Calculated properties

When the (11-20) surface plane of YGaGe (space group P3m1, #156) (film thickness 8.2 Å) is calculated with DFT (LDA), the E_vac − EF is 4.31 eV.

We ran DFT (r2SCAN) on the (10-10) surface plane of ScCuGe (space group P-62m, #189) (film thickness 11.1 Å) and found that its E_vac − EF is 3.09 eV.

We ran DFT (PBEsol) on the (100) surface plane of HfGeSe (space group P4/nmm, #129) (film thickness 14.7 Å) and found that its E_vac − EF is 4.34 eV.

We ran HSE03+SOC on the (110) surface plane of Sc3Ir2Cu (space group P4/mmm, #123) (film thickness 6.7 Å) and found that its E_vac − EF is 3.94 eV.

We ran HISS on a (110) film of Ir4Rh4Ni (~11 Å thick, indexed on the ordered crystal's axes, outermost Ir replaced by Zn) and found that its E_vac − EF is 4.95 eV.

When the (11-20) surface plane of Mg4Ir2GeSi (space group P-6m2, #187) (film thickness 10.5 Å) is calculated with DFT (r2SCAN), the E_vac − EF is 4.31 eV.

When the (100) surface of CoPtPdNi (space group I-4m2) (5.6 Å film) is calculated with vdW-DF-cx, the E_vac − EF is 5.00 eV.

We ran DFT (r2SCAN) on the (010) surface plane of MnFe5Al6 (space group Cmmm, #65) (film thickness 6.1 Å) (remark: doubtful) and found that its E_vac − EF is 4.53 eV.

When the (001) surface plane of Ti8In (space group I4/mmm, #139) (film thickness 7.8 Å) is calculated with r2SCAN+rVV10, the E_vac − EF is 4.00 eV.

We ran DFT (PBEsol) on the (110) surface plane of SrCa2Al (space group P4mm, #99) (film thickness 10.9 Å) and found that its E_vac − EF is 2.81 eV.

When the (100) surface plane of MoIr2Co (space group I4/mmm, #139) (film thickness 5.7 Å) is calculated with DFT (PBEsol), the E_vac − EF is 5.05 eV.

We ran BLYP on the (100) surface plane of ZrPd6Au2 (space group C2/m, #12) (film thickness 12.6 Å) and found that its E_vac − EF is 4.38 eV.

We ran DFT (r2SCAN) on the (11-20) surface plane of LaAg2Zn (space group R-3m, #166) (film thickness 9.1 Å) and found that its E_vac − EF is 3.63 eV.

We ran TASK on the (110) surface plane of RhPt3 (space group P4/mmm, #123) (film thickness 5.8 Å) and found that its E_vac − EF is 5.28 eV.

We ran DFT (PBEsol) on the (110) surface plane of La3RhAu (space group Cmcm, #63) (film thickness 11.7 Å) and found that its E_vac − EF is 2.90 eV.

When the (10-10) surface plane of CoAuSn4 (space group R-3m, #166) (film thickness 7.7 Å) is calculated with DFT (r2SCAN), the E_vac − EF is 4.47 eV.